formula  symmetry  system  theory  remark  formation enthalpy [eV per atom]
KRb2Ag3O6  C2/m, no. 12  C2/m ordering, 67% unlike pairs  vdW-DF-cx  doubtful: it includes the strain energy of another functional's geometry  -0.79
ordered GaAs0.5Sb0.5  Amm2, no. 38  -  PBEsol+D3(BJ)  doubtful: it includes the strain energy of another functional's geometry  -0.15
ordered Ga0.2Al0.8As  I-4m2, no. 119  -  SCAN  -  -0.56
Ga3Al2P4Bi  R3m, no. 160  -  GGA-PBEsol  -  -0.30
Sn3Zn3Se5Te  P3m1, no. 156  -  HSE06  -  -0.45
BaLi4P2  R-3m, no. 166  -  GGA-PBEsol  -  -0.81
Sr2PI  R-3m, no. 166  -  PET-OMat-S (machine-learned potential)  -  -1.49
RbAuF6  R-3  -  HSE06  -  -1.51